Computed values

formula; symmetry; case; functional; remark; result
bare Co(0001); -; etch step SF6(g) → F (on 3 Co) + SF5 (on 2 Co), where the SF5 is held only through its F, with no bond from its S to the surface (SF6 breaking its S-F bond), 0.84 nm² cell; r²SCAN+rVV10; -; "atomic charge of the reacting Co atom at the transition state from Bader analysis 0.10 e; atomic charge of the reacting S atom at the transition state from Bader analysis 3.36 e; atomic charge of the reacting F atom at the transition state from Bader analysis -0.61 e"
SiClF2 adsorbed on Si-terminated HfSi(210) (axes b < c < a); -; -; rev-vdW-DF2; -; "d_min(Si–Hf), adsorbate Si to surface Hf 2.61 Å; d_min(F–Hf), adsorbate F to surface Hf 2.38 Å; d_min(Cl–Hf), adsorbate Cl to surface Hf 2.65 Å; longest F-Si bond length in the adsorbate 1.73 Å; length of the Si–Cl bond in the adsorbed state 2.31 Å"
a-In-Ga-O (cation ratio In:Ga = 1:5); -; "In atom (bonded to 6 O; 3.63 Å from the defect) at an O vacancy holding one H (charge +1; as H on metal; the missing O was bonded to 1 In and 2 Ga; nearest metals Ga at 1.7 Å, Ga at 1.8 Å, In at 2.6 Å, Ga at 3.3 Å and In at 3.7 Å)"; HSE06 on r²SCAN geometries; "such values missed their lab check, which had only other elements; a learned potential made the glass; the sign means little, as η is near 1"; indium-115 quadrupolar coupling C_Q -193 MHz
gas-phase ligand exchange between Cu(acac)2 and SiH2I2 yielding Cu(acac)I and SiH2IOC(CH3)(CHC(CH3)(O)); -; acac: acetylacetonate; ωB97X-D3(BJ); -; "transition-state entropy at 298 K and 1 bar (relative to the separated reactants, doublet path) -191.3 J/(mol K); zero-point contribution to the transition-state enthalpy (relative to the separated reactants, doublet path) 3.7 kJ/mol"
beta-Ga2O3; C2/m; lead at the gallium position, charge 0, spin 1/2, on the Ga site with 6 O at a mean 2.00 Å, about Cs symmetry, nucleus: Ga with 4 O at 1.81 to 1.85 Å, 3.44 Å from the atom with the most spin, mean of 2 alike; HSE06; this charge is never the stable one; "⁶⁹Ga quadrupolar coupling constant CQ 22.8 MHz; η_EFG 0.75; local spin population from Voronoi analysis 0.004 electrons; net s-electron spin within the atom's projector augmented-wave sphere 0.001 electrons; site-projected net spin of p character (PAW sphere) 0.001 electrons; d contribution to the site's PAW-sphere spin magnetisation 0.001 electrons"
SiMe3(NHSiMe3) adsorbed on bare bixbyite Y2O3(111); -; molecularly adsorbed at 0.52 per nm²; r²SCAN+rVV10; -; "d_min(C_ads-Y_surf) 2.98 Å; d_min(N_ads-Y_surf) 2.88 Å; shortest H···O hydrogen-bond distance (adsorbate N-H donor) 1.90 Å; largest change in N–H bond distance upon adsorption 0.029 Å; largest change in Si–N bond distance upon adsorption 0.018 Å; largest change in Si–C bond distance upon adsorption 0.016 Å"
bare Cu(111); -; adsorbed product of the step WCl5 → WCl4* + Cl*, coverage 1.14 per nm²; r²SCAN on r²SCAN+rVV10 geometries; "may be in another magnetic state; the product may have lower forms"; Φ_(surface+adsorbate) 4.95 eV
gas-phase dissociative ionization e⁻ + LaCp2(SH) → LaCp(SH)⁺ + Cp + 2 e⁻; -; -; B2GP-PLYP-D3(BJ)//ωB97X-D3(BJ); not checked against measurements; thermochemical threshold at 0 K 9.65 eV
amorphous InGaZnO_x (In/Ga/Zn molar ratio 10/1/1); -; hydroxyl's O at an O vacancy holding two H (charge +2); r2SCAN; "such values missed their lab check; a learned potential made the glass; some sites include a lasting rearrangement of the glass"; "¹⁷O NMR quadrupolar coupling magnitude abs(C_Q), averaged over 7 sites 5.71 MHz; lowest absolute value of C_Q(¹⁷O) across 7 sites 2.39 MHz; highest absolute value of C_Q(¹⁷O) across 7 sites 6.86 MHz; standard deviation (1σ) of the magnitude of the ¹⁷O quadrupolar coupling constant C_Q over 7 sites 1.58 MHz"
gas-phase adduct of HfI4 with H2O2 preceding protonolysis to Hf(OOH)I3 and HI; -; total electron spin 0; ωB97X-D3(BJ); -; "entropy difference ΔS vs. free reactants (298 K, 1 bar) -142.5 J/(mol K); Hirshfeld charge of the first reactant fragment -0.13 e"
La,P co-doped antipolar orthorhombic Pbca Hf0.5Zr0.5O2 with 9.38% La and 9.38% P on the cation sites; -; σ = 0, single SQS configuration, Hf13Zr13La3P3O64; r²SCAN+rVV10; -; "effective coordination number of phosphorus 4.0; d_mean(P), bond length 1.562 Å; effective coordination number of oxygen 2.7; d_mean(O), bond length 2.021 Å"
amorphous HfO2 slab bearing 6.7 OH per square nanometer of surface; -; "band of the bend of OH bonded to two Hf (the 2nd highest in wavenumber of 4 such; one mode per cell) at the reacting site before the step O-H* + HfCl4 → O-HfCl3* + HCl, cell covering 1.2 square nanometres"; r²SCAN+rVV10; "not checked against measurements; one small patch, and a learned potential made the glass"; infrared band strength per cell for out-of-plane polarisation 6.6 km/mol
alpha-quartz GeO2; P3_121; pair made of yttrium at the germanium position and silicon at the germanium position, charge 0, spin 1/2, about C1 symmetry, nucleus: O with 1 Ge at 1.70 Å and 1 Y at 2.08 Å, 2.87 Å from the atom with the most spin; r²SCAN on HSE06 geometries; "a lower, rearranged state exists; in a test radical the isotropic part was over 25% off the all-electron value"; "isotropic hyperfine interaction with the oxygen-17 nucleus -15.7 MHz; ¹⁷O anisotropic HFCC A_aniso (A∥ = A_iso + 2A_aniso) -14.0 MHz"
NiCl2···GeH4 precursor complex on the gas-phase oxidative-addition pathway to NiH(GeH3)Cl2; -; triplet electronic state; ωB97M-V//ωB97X-D3(BJ); not checked against measurements; ΔH(298 K) relative to separated reactants -26.6 kJ mol⁻¹
amorphous GeSe; -; reaction Ge-Ge + HF → Ge-F + H-Ge of one molecule with one Ge-Ge bond, at one 2.62 Å bond picked for a low transition state, with the attacked Ge bonded to 2 Se and 2 Ge, and the leaving Ge to 1 Se and 2 Ge at angles of 81° and 101° to the bond; r²SCAN+rVV10; "this method missed its lab check on reaction energies; a learned potential made the glass; other bonds change too"; energy change on reaction, starting from the free gas and the gas-free glass (negative when favoured) 0.60 eV
Rh(100)-mediated conversion of Rh(cyclo[C(CHCH3)CHCHCHCH])(1,3-CHD)* to Rh(1,3-CHD)* and cyclo[C(CHCH3)CHCHCHCH]*; -; chd: 1,3-cyclohexadiene; harmonic transition-state theory on RPBE//rev-vdW-DF2; "a bond is so stretched that an adsorbate may be little more than its pieces; an adsorbate's ring lies on the surface, and has nearly left its metal; the barrier may be far too high, as the path may not begin at the reactant's lowest pose; the path may not begin at the reactant's pose; DFT didn't follow the whole path"; "log10(kf/s⁻¹) at 200 °C 8.4; log10(kf/s⁻¹) at 300 °C 9.2; log10(kf/s⁻¹) at 400 °C 9.7"